Calculated properties

According to r2SCAN, an O atom (bonded to 1 In and 2 Zn; to 1 In, 1 Ga and 2 Zn without the defect; 2.93 Å from the defect) at interstitial H (charge -1; as H on metal; nearest metals Ga at 1.5 Å, Zn at 2.7 Å, Ga at 2.8 Å, Ga at 3.0 Å and In at 3.0 Å) in low-density non-crystalline InGaZnO4 (mass density 5.24 g/cm³) (remark: such values missed their lab check; a learned potential made the glass; usually not the lowest form at this charge) has an electric quadrupole coupling constant C_Q of the O-17 nucleus of 2.61 MHz and a ηQ of 0.77.